DFT results

Al(N(CH3)2)2I adsorbed on Al/Cu-terminated η2-CuAl(001) (axes b < c < a) / rev-vdW-DF2 / shortest bond from adsorbate Al to surface Al 2.56 Å / d$_{min}$(N–Al), adsorbate N to surface Al 2.01 Å / intra-adsorbate Al–N bond length 2.00 Å / intra-adsorbate C–N bond length 1.49 Å / intra-adsorbate Al–I bond length 2.60 Å
Al(C$_2$H$_5$)F$_2$ on Al-terminated Ni$_2$Al$_3$(10$\bar{1}$1) / rev-vdW-DF2 / shortest bond from adsorbate Al to surface Al 2.54 Å / d$_{min}$(F–Al), adsorbate F to surface Al 1.87 Å / intra-adsorbate Al–C bond length 1.96 Å / C-C bond length of the adsorbed species 1.54 Å / intra-adsorbate Al–F bond length 1.88 Å
AlI$_3$_ad on the IrAl(110) facet terminated by both Al and Ir in the presence of 3.9 preadsorbed aluminum atoms per nm², 1.02 nm² cell / rev-vdW-DF2 (remark: it may split as it lands) / shortest bond from adsorbate Al to surface Al 2.61 Å / d$_{min}$(I–Al), adsorbate I to surface Al 2.65 Å / r$_{max}$(Al–I), adsorbate-internal bonds 2.92 Å
Al(CH3)2I adsorbed on Al-terminated D023-ZrAl3(110) / rev-vdW-DF2 (remark: some starts fell apart, so it may be short-lived) / shortest bond from adsorbate Al to surface Al 2.67 Å / d$_{min}$(Al–Zr), adsorbate Al to surface Zr 2.93 Å / d$_{min}$(C–Al), adsorbate C to surface Al 2.15 Å / d$_{min}$(I–Al), adsorbate I to surface Al 2.80 Å / r$_{max}$(Al–C), adsorbate-internal bonds 2.27 Å / intra-adsorbate Al–I bond length 2.84 Å